Computed values

HSE06 ΔSCF on r²SCAN+rVV10 geometries gives a Cl atom (in AlCl2; bonded to Al, and to Ga of the surface; accepting an H bond from O) of the adsorbed product of the step O-H* + AlCl3 → O-AlCl2* + HCl on hydroxylated β-Ga2O3(010) surface with 5.8 terminal and 5.8 bridging OH groups per nm² (coverage 0.73 per nm²) (remark: its lab check passed, but had no case like this; the product may have lower forms) a Cl 2p3/2 core ionization energy (relative to the vacuum level of the surface with no adsorbate, calibrated using one experimental peak) of 204.01 eV. HSE06 on r²SCAN geometries predicts that a Ga atom (bonded to 4 O; 3.38 Å from the defect) at interstitial H (charge +1; as a hydroxyl; nearest metals In at 2.5 Å, In at 2.6 Å, In at 2.7 Å, Ga at 2.8 Å and Ga at 2.8 Å) in amorphous In-Ga-O with In:Ga = 1:1 (remark: such values missed their lab check; a learned potential made the glass; includes a lasting rearrangement of the glass; the sign means little, as η is near 1) has a quadrupole interaction constant C_Q of the ⁷¹Ga nucleus of 19.4 MHz. r²SCAN+rVV10 gives an antiparallel bilayer of Bi2Se3 sliding from AbCaB CbAcB to AbCaB AcBaC stacking (sites lettered from the bottom, anions in capitals) (remark: this method missed its lab check) a shear soliton width (Frenkel-Kontorova model) of 3.66 nm. transition-state theory on PBEsol with r²SCAN+rVV10's prefactor predicts that an isolated Cr adatom at the A-type step (square microfacet) of Cu(111) (remark: the same calculation in r2SCAN+rVV10 missed its lab check on barriers; only a scale, as the barrier is under 3 kT) has a per-path rate constant for adatom hopping on the terrace at 25 °C of 2.6e+11 s⁻¹, a per-path rate constant for adatom hopping on the terrace at 100 °C of 3.6e+11 s⁻¹, a per-path rate constant for adatom hopping on the terrace at 250 °C of 5.1e+11 s⁻¹ and a per-path rate constant for adatom hopping on the terrace at 400 °C of 6.2e+11 s⁻¹. ωB97M-V//r²SCAN+rVV10 with a CCSD(T) cluster correction predicts that the etch step (*O)2SiF2 + HF(g) + NH3(g) → (*O)SiF3 + *OH + NH3(g) (HF breaking the Si-O back bond, with NH3 as the proton's relay) on a-SiO2 with 4.1 OH/nm² (at a site where one Si atom starts bonded to F at 1.58, F at 1.58, O at 1.59, O at 1.61 Å, 1.45 nm² cell) (remark: r2SCAN+rVV10 missed its lab check on barriers; a barrierless path may exist; a higher saddle may lie on the way; one patch of a glass that a learned potential made; one site of one small amorphous model; the reference surface relaxed to a lower form; the saddle covers only a later part of the step; the surface is metastable, as it has a lower form) has an activation barrier relative to the initial state of 0.80 eV and a relative energy of the transition state, with the separated reactants as zero of -0.90 eV. r²SCAN predicts that S substituting for Cu at the metastable form of the coincidence interface of Al-terminated θ-CuAl2(001) with N-terminated WC-type TaN(0001) (substituting on the most compressed Cu site, one solute atom per 1.08 nm², matched at 3:15 surface cells, rotated by 15°, TaN strained by 0.1% and -3.7%) (remark: not checked against measurements; an idealized interface, with no sites tried inside the TaN; the clean interface may be only metastable; a lower structure may exist; the solute relaxes over 1 Å off that site) has a segregation energy from its most stable form, off the lattice sites beside an empty Cu site, in bulk CuAl2 (negative if bound) of -1.04 eV. r²SCAN predicts that an In atom (bonded to 6 O; 3.60 Å from the defect) at an O vacancy (charge +2; the missing O was bonded to 4 In; nearest metals In at 2.2 Å, In at 2.5 Å, In at 2.5 Å, In at 2.6 Å and In at 3.1 Å) in In-Ga-Zn oxide (amorphous, 4:1:1 metal atomic ratio) (remark: such values missed their lab check, which had only other elements; a learned potential made the glass; the sign means little, as η is near 1) has a ¹¹⁵In quadrupolar coupling constant C_Q of -141 MHz and a η (EFG) of 0.91. GGA-PBEsol predicts that a lone Na ad-atom on Pd(100) has a d_min(adatom–Pd) at the lowest-energy adsorption site of 2.94 Å, an adatom z coordinate at its ground-state site, with the clean surface's topmost atom at z = 0 of 2.22 Å, a Bader charge at the most stable site of 0.82 e and an absolute Hirshfeld spin moment of the adatom at its most stable site of 0.00 Bohr magnetons. r²SCAN molecular dynamics gives the recoil ejection of Al from the surface of AlN(0001), with three F for every four top Al atoms (kick along the outward normal to the Al atom, which has 3 Al-N and 2 Al-F bonds to the surface and lies 1.69 Å below the highest atom, 1.00 nm² cell at 0 K) (remark: not checked against measurements; it passes close to another atom) a threshold recoil energy of 17.5 eV and a ratio of the threshold recoil energy Tth to the fixed-atom removal energy E_rem of 1.30. harmonic transition-state theory on optB88-vdW//rev-vdW-DF2 gives the reaction Si3H8* → SiH3SiH2SiH2* + H* on Si-terminated NbSi2(10-12) precovered with 7.8 CH3 per nm² (1.53 nm² cell) (remark: the same calculation in rev-vdW-DF2 missed its lab check on clean surfaces' barriers; the surface itself rearranges; an adsorbed state may be short-lived; may include a further rebuilding of the surface; getting through the layer probably has a higher barrier) a log₁₀(k_−1/s⁻¹), reverse step, per site with θ = 1 for each reacting adsorbate, T = 300 °C of 10.2. DD-r²SCAN gives the Tc_Ge defect in rutile germania in P4_2/mnm, tetragonal (net spin 1 μB at charge +2 and 2 μB at charge +1) a mass-weighted structural difference ΔQ = (Σ mi ΔR_i²)^½ between charge states +2 and +1 of 1.04 amu^½ Å and a ΔR_max between charge states +2 and +1 of 0.07 Å. r²SCAN predicts that Sc on Ga's site in zinc-blende GaP in F-43m (charge 0) (remark: such values missed their lab check, which had only other elements; one k-point can split like atoms by about 0.3 eV) has an initial-state P 2p core-level shift (CLS) in binding energy vs. pristine bulk, mean over 4 atoms 2.5 Å from the defect centre of -0.48 eV, an initial-state Ga 2p core-level shift (CLS) in binding energy vs. pristine bulk, mean over 11 atoms 3.9 Å from the defect centre of 0.00 eV, an initial-state P 2p core-level shift (CLS) in binding energy vs. pristine bulk, mean over 4 atoms 4.5 Å from the defect centre of 0.03 eV and an initial-state shift in Ga 2p core-electron binding energy (ΔCEBE) from its perfect-crystal value, for a single atom 5.4 Å from the defect center of 0.02 eV.